Crystal  Space group  Case  Method  Work function [eV]
H$_2$PdZr$_2$(100) surface  No. 139  9.5 Å thick film  DFT-PBEsol  3.94
Mg$_4$Rh$_5$Sc(110) surface  No. 123  8.8 Å thick film  DFT-r2SCAN  4.21
ordered Hf$_{0.8}$Ti$_{0.2}$C  -  (100) film, t$_{film}$ ≈ 7 Å, surface ∥ parent {310}_cubic, outermost C → Si  DFT-r2SCAN  3.79
CSiZr$_2$(100) surface  No. 31  8.0 Å thick film  DFT-r2SCAN  2.94